DFT results

An O atom (bonded to 1 In and 2 Ga; 3.83 Å from the defect) at interstitial H (charge +1; as a hydroxyl; nearest metals Zn at 2.3 Å, Ga at 2.4 Å, Zn at 2.8 Å, In at 3.0 Å and Ga at 3.1 Å) in non-crystalline InGaZnO4 was studied in DFT (r2SCAN) (remark: such values missed their lab check; a learned potential made the glass; the structure isn't a minimum in HSE06; includes a lasting rearrangement of the glass), where its oxygen-17 quadrupolar coupling C_Q equals 5.29 MHz and its η_Q equals 0.56.